Simulation summary

compound  symmetry  case  functional  DOS near EF (about ±0.4 eV) [states/eV per atom]
1T-HfTe2  P-3m1  -  optB88-vdW  0.237
intermetallic LuLi3Ag2  C2/m  -  WC  0.533
Y5Cu4Ga  P4/mmm  -  LDA  0.780
Ti8N4O  P-4m2  -  rMS-RPBEl  0.583
niobium gold carbide (Nb2AuC)  P6_3/mmc  boron substitutional on carbon, 1 in 8  PBEsol  0.551
Sb2AsS2  C2/m  -  PBEsol+D3(BJ)  0.047
In2GeSTe2  P3m1  neutral antisite tellurium on the sulfur sublattice, 24-atom cell  r²SCAN+SOC  0.326
hafnium zirconium nitride (HfZr2N3)  P-6m2  neutral interstitial nitrogen, 48-atom cell  r²SCAN+rVV10  0.236
Sc6SeS5  C2/m  -  SG4  0.521
rhombohedral perovskite CuLaO3  -  phosphorus substitutional on copper, 1 in 8  r²SCAN+SOC  0.260
intermetallic Au3Cu5Sn8  P3m1  neutral tin-site vacancy (site 6 of 8), 48-atom cell  HSE06  0.300
intermetallic NbMoPt2Al4  Pmm2  -  r²SCAN+SOC  0.602